crystal; space group; case; functional; remark; surface energy γ [J m-2]; observed
MoWSi₄(100) surface; C2/m; 4.1 Å thick layer; RPBE; doubtful: it includes the strain energy of another functional's geometry; 2.17; -
NiTiSi(100) surface; P4/nmm; 3.6 Å thick layer; MACE-MPA-0 (machine-learned potential); -; 2.24; -
Pb2TeS; R-3m; (11-20) surface, 8.7 Å film; PET-MAD-S 1.6 (machine-learned potential); -; 0.25; -
ZrO2; Pca21; (010) surface, 15.2 Å film; LDA; doubtful: it includes the strain energy of another functional's geometry; 2.12; ZrO2 (amorphous): mean surface energy 0.7 J/m² (surface enthalpy, derived from experimental data)
SnF2; Fm-3m; (111) surface, 10.0 Å film; PBEsol; -; 0.15; -
Ti₂CN(110) surface; P4/mmm; 6.4 Å thick layer; PBEsol; -; 1.67; -
GaIn₃Te₄(010) surface; P-1; 13.9 Å thick layer; PET-OMat-S (machine-learned potential); -; 0.23; -
PdPtSi(100) surface; I-4m2; 8.1 Å thick layer; PBEsol; doubtful; 1.53; -
GaFeMo(100) surface; I4mm; 4.3 Å thick layer; PBEsol; doubtful; 2.81; -
L12 Pt₃Ti(111) surface; -; 13.5 Å thick layer; MEAM (force field); -; 2.22; -
Al₄ZnNi(100) surface; I422; 9.1 Å thick layer; MACE-MPA-0 (machine-learned potential); -; 0.99; -
rock-salt BaTe; Fm-3m; (110) surface, 17.5 Å film; PBEsol; doubtful: it includes the strain energy of another functional's geometry; 0.56; -
Co₃IrRu(110) surface; I4mm; 7.4 Å thick layer; r²SCAN; doubtful: it includes the strain energy of another functional's geometry; 2.68; -
rutile ruthenium dioxide(001) surface; -; 10.8 Å thick layer; PBEsol; -; 1.97; -
CoPtOSe(11-20) surface; R3m; 9.4 Å thick layer; MACE-MPA-0 (machine-learned potential); -; 0.16; -
Hf₄CP₄(100) surface; I4/mmm; 9.1 Å thick layer; PBE; doubtful: it includes the strain energy of another functional's geometry; 0.76; -